{"formula": "RuF5* → RuF4* + F* on Al/Ru-terminated RuAl(110)", "xc": "optB88-vdW//rev-vdW-DF2", "remark": "the same calculation in rev-vdW-DF2 missed its lab check; it probably has a faster way to split; further bonds break past the saddle", "intrinsic activation energy of the surface step, from the adsorbed reactant [eV]": 0.08, "E_TS relative to the gas-phase reactant [eV]": -5.58}
{"formula": "MoSi2(110) surface step SiBr3(a) → SiBr2(a) + Br(a) (tetragonal phase, Mo/Si-terminated)", "xc": "optB88-vdW//rev-vdW-DF2", "remark": "the same calculation in rev-vdW-DF2 missed its lab check", "intrinsic activation energy of the surface step, from the adsorbed reactant [eV]": 0.10}
{"formula": "reaction Ru(acac)2(CO)2* → Ru(CH3C(O)CHC(CH2)O)(acac)(CO)2* + H* on Ru(0001) precovered with 5.7 CO per nm²", "case": "1.59 nm² cell, acac: acetylacetonate", "xc": "RPBE//rev-vdW-DF2", "remark": "the reactant is unbound in this method, so this means little", "intrinsic activation energy of the surface step, from the adsorbed reactant [eV]": 0.03}
{"formula": "reaction Ir(cod)(Cp)* → Ir(cyclo[CCH2CH2CHCHCH2CH2CH])(Cp)* + H* on Ir(211) precovered with 7.7 NH per nm²", "case": "1.82 nm² cell, cod: 1,5-cyclooctadiene", "xc": "RPBE//rev-vdW-DF2", "remark": "an adsorbate's ring lies on the surface, and has nearly left its metal; the reactant is unbound in this method, so this means little; the top lies below the separated reactants or products", "intrinsic activation energy of the surface step, from the adsorbed reactant [eV]": -0.40}
{"formula": "loss of one H atom from adsorbed HCOOH to the Mo(110) surface, leaving COOH* and H*, at a PF3 precoverage of 3.6 per nm²", "case": "1.12 nm² cell", "xc": "optB88-vdW//rev-vdW-DF2", "remark": "the same calculation in rev-vdW-DF2 missed its lab check on clean surfaces' barriers", "intrinsic activation energy of the surface step, from the adsorbed reactant [eV]": 0.51, "activation barrier for the back reaction starting from separately adsorbed products [eV]": 0.88, "transition-state energy relative to that on the clean surface, both referenced to the gas phase [eV]": -0.15}
{"formula": "reaction Al(CH3)2(Cp)* → Al(CH3)(Cp)* + CH3* on Al-terminated Ni2Al3(10-11)", "xc": "r2SCAN+rVV10//rev-vdW-DF2", "remark": "the same calculation in rev-vdW-DF2 missed its lab check; an adsorbate's ring lies on the surface, and has nearly left its metal", "intrinsic activation energy of the surface step, from the adsorbed reactant [eV]": 0.48}
{"formula": "step CH2NH2* → CH2* + NH2* on the (001) surface of η2-CuAl (b < c < a) with Al/Cu termination", "xc": "RPBE//rev-vdW-DF2", "intrinsic activation energy of the surface step, from the adsorbed reactant [eV]": 1.55}
{"formula": "N(CH3)2_ads → CH3NCH2_ads + H_ads on silicon-terminated Mo5Si3(110)", "xc": "r2SCAN+rVV10//rev-vdW-DF2", "remark": "the same calculation in rev-vdW-DF2 missed its lab check", "intrinsic activation energy of the surface step, from the adsorbed reactant [eV]": 1.46}
{"formula": "CH3CH2CH3* → CH3CH2CH2* + H* on Co/Si-terminated CoSi2(110)", "xc": "optB88-vdW//rev-vdW-DF2", "remark": "the same calculation in rev-vdW-DF2 missed its lab check", "intrinsic activation energy of the surface step, from the adsorbed reactant [eV]": 1.05, "E_TS relative to the gas-phase reactant [eV]": 0.60}
{"formula": "the reaction Ti(N(CH3)2)CpN* → Ti(N(CH3)2)(Cp)* + N* on N/Ti-terminated TiN(100)", "xc": "rev-vdW-DF2", "remark": "this method missed its lab check", "intrinsic activation energy of the surface step, from the adsorbed reactant [eV]": 2.71}
{"formula": "the reaction CH3OH* → CH2OH* + H* on Rh(211) precovered with 1.7 (Cp) per nm²", "case": "1.78 nm² cell", "xc": "RPBE//rev-vdW-DF2", "remark": "the search may have missed a lower arrangement of the layer", "intrinsic activation energy of the surface step, from the adsorbed reactant [eV]": 0.67, "activation barrier for the back reaction starting from separately adsorbed products [eV]": 0.94}
{"formula": "reaction tmm* → CH2CCH2* + CH2* on Al-terminated NiAl(100)", "case": "tmm: trimethylenemethane", "xc": "r2SCAN+rVV10//rev-vdW-DF2", "remark": "the same calculation in rev-vdW-DF2 missed its lab check", "intrinsic activation energy of the surface step, from the adsorbed reactant [eV]": 2.20}